Simulation summary

Compound & Space group & Case & Functional & Result \\
\hline
BaHfSi3O9 & P-6c2 & +1.6% biaxial strain in the (0001) plane, other dimensions held & BLYP & me* 0.65 m₀ \\
ZnMgAsCl & - & isolated sheet & HSE06 & calculated band-gap energy 1.5 eV \\
Al3TiN4 & P-43m & - & LDA & volume 11 A^3/atom \\
V3Sb2Se3 & P-62m & +2.4% uniaxial strain along [0001] & PBEsol & volume 20 A^3/atom \\
LiLuO2 & R-3m & - & MACE-MPA-0 (machine-learned potential) & formation energy per atom -3.1 eV atom⁻¹ \\
tantalum phosphide & P-6m2 & on the lattice of MoP & LDA & N(E) within ~0.2 eV of EF 0.157 states/eV per atom; Fermi-surface average of vF 4.668 10⁵ m/s \\
ZnMn2CdTe4 & R3m & - & SevenNet-l3i5 (machine-learned potential) & incompressibility 38 GPa \\
In2TeS & Fdd2 & - & PBE & formation energy per atom -0.4 eV atom⁻¹ \\